DFT results

Formula	Case	Theory	Remark	Result
parallel bilayer InSe with AbbA BccB stacking	at -2% biaxial strain, sites lettered from the bottom, anions in capitals	LDA	not checked against measurements	d_int (distance between the layers' facing atomic planes) 2.917 Å; electrostatic potential offset between vacuum plateaus (top minus bottom) -20.8 mV; interlayer shear mode (SM) frequency for rigid layers 13.3 1/cm; layer-breathing phonon frequency with the layers treated as rigid 24.0 1/cm; atom-averaged electrostatic potential of the upper layer minus that of the lower layer -21.5 mV
monolayer PtSe2 on monolayer HfSe2 (parallel, AbC AbC stacking)	sites lettered from the bottom, anions in capitals, strained to a common lattice	rev-vdW-DF2	not checked against measurements; sensitive to the choice of valence shells	d_int (distance between the layers' facing atomic planes) 2.903 Å
bilayer of MoSSe (S-Mo-Se from the bottom) in AbA BcB stacking	sites lettered from the bottom, anions in capitals	r2SCAN+rVV10	-	d_int (distance between the layers' facing atomic planes) 3.159 Å; interlayer shear mode (SM) frequency for rigid layers 19.4 1/cm; layer-breathing phonon frequency with the layers treated as rigid 31.9 1/cm
T-phase HfSe2 homobilayer with parallel AA stacking	sites lettered from the bottom, anions in capitals	rev-vdW-DF2	not checked against measurements; sensitive to the choice of valence shells	d_int (distance between the layers' facing atomic planes) 3.019 Å
monolayer PtSe2 on monolayer HfS2 in antiparallel AbC AcB stacking	sites lettered from the bottom, anions in capitals, strained to a common lattice	optB86b-vdW	not checked against measurements; sensitive to the choice of valence shells	d_int (distance between the layers' facing atomic planes) 3.029 Å
α-In2Se3 homobilayer in the AbBcA BaCcB configuration with both tetrahedrally coordinated sides at the outer surfaces	at +2% biaxial strain, sites lettered from the bottom, anions in capitals	rev-vdW-DF2	not checked against measurements; sensitive to the choice of valence shells	d_int (distance between the layers' facing atomic planes) 2.874 Å
3R-stacked bilayer MoSe2 (AbA BcB)	at -4% biaxial strain, sites lettered from the bottom, anions in capitals	LDA	not checked against measurements	d_int (distance between the layers' facing atomic planes) 3.140 Å; electrostatic potential offset between vacuum plateaus (top minus bottom) -47.0 mV; interlayer shear mode (SM) frequency for rigid layers 18.3 1/cm; layer-breathing phonon frequency with the layers treated as rigid 28.2 1/cm; VB1–VB2 splitting at K 52 meV; atom-averaged electrostatic potential of the upper layer minus that of the lower layer -42.6 mV
anti-aligned ZrSe2 bilayer in the AbC AcB registry	under a vertical pressure of 2 GPa, sites lettered from the bottom, anions in capitals	rev-vdW-DF2	not checked against measurements; sensitive to the choice of valence shells	d_int (distance between the layers' facing atomic planes) 2.845 Å
bilayer of H-MoSTe (Te-Mo-S from the bottom) on WSe2 in AbA BcB stacking	sites lettered from the bottom, anions in capitals, strained to a common lattice	rev-vdW-DF2	not checked against measurements; sensitive to the choice of valence shells	d_int (distance between the layers' facing atomic planes) 3.411 Å
R-type H-MoTe2 homobilayer with AbA BcB registry	at -1% biaxial strain, sites lettered from the bottom, anions in capitals	rev-vdW-DF2	not checked against measurements; sensitive to the choice of valence shells	d_int (distance between the layers' facing atomic planes) 3.465 Å
AbA BcB-stacked Janus bilayer WSSe (Se-W-S/S-W-Se)	sites lettered from the bottom, anions in capitals	optB86b-vdW	not checked against measurements; sensitive to the choice of valence shells	d_int (distance between the layers' facing atomic planes) 3.030 Å
an antiparallel bilayer of GaSe in AbbA BaaB stacking	sites lettered from the bottom, anions in capitals	LDA	not checked against measurements	d_int (distance between the layers' facing atomic planes) 3.143 Å; interlayer shear mode (SM) frequency for rigid layers 13.1 1/cm; layer-breathing phonon frequency with the layers treated as rigid 25.7 1/cm